Computed values

[HISS] Mg6Ir2Ag [P-3m1], (11-20)-oriented surface, 4.5 Å slab: mean density of states in a window of roughly ±0.2 eV centred on EF = 0.284 states/eV per atom
[r2SCAN+rVV10] Pd8AuSn2 [Immm], (010)-oriented surface, 10.8 Å slab: mean density of states in a window of roughly ±0.2 eV centred on EF = 0.420 states/eV per atom
[HSE06 hybrid DFT] YHfPt4Ga2 [P-6m2], (11-20) surface, 4.3 Å film (remark: doubtful): mean density of states in a window of roughly ±0.2 eV centred on EF = 0.396 states/eV per atom
[HSE06 hybrid DFT] SrRu2IrGa4 [R-3m], Mn substituting for Ir, 1 in 4 (remark: doubtful): total spin magnetic moment of the cell = 4.329 Bohr magnetons
[DFT (PBEsol)] Rh4NiIn5 [P4/mmm]: mean density of states in a window of roughly ±0.2 eV centred on EF = 0.441 states/eV per atom
[HSE06 hybrid DFT] MgAg2InF7 [Imma], Tl substituting for In, 1 in 4: theoretical largest energy gap near the Fermi level = 2.917 eV, theoretical energy of the lowest unoccupied state relative to the highest occupied state = 2.917 eV
[HSE06 hybrid DFT] Zr2Pt2GaBi [I-42d], Ge dopant on a Ga site (Ge_Ga), site fraction 1/4: theoretical largest energy gap near the Fermi level = 1.200 eV, theoretical energy of the lowest unoccupied state relative to the highest occupied state = 0.000 eV
[SevenNet-l3i5 (machine-learned potential)] BaIn2S2Se2 [Cccm], neutral Se vacancy, 28-atom cell, from the pure elements: energy of formation = 2.00 eV
[DFT (PBEsol)] CuCoS2, (11-20) slab, thickness t ≈ 12 Å (ordered-cell indices), Ni substitution at the outermost Co sites: electron work function = 5.39 eV
[vdW-DF3-opt1] V3Fe [Pm-3n]: mean density of states in a window of roughly ±0.4 eV centred on EF = 0.870 states/eV per atom
[HSE06 hybrid DFT] FeB (iron monoboride) [Cmcm], Be dopant on a Fe site (Be_Fe), site fraction 1/12 (remark: doubtful: it includes the strain energy of another functional's geometry): substitution energy E_sub = 1.09 eV
[DFT (PBEsol)] BaRhPt2Ga4 [R-3m]: wavenumber of the lowest-lying optical phonon at the Brillouin zone centre (negative if imaginary) = 53.02 cm^-1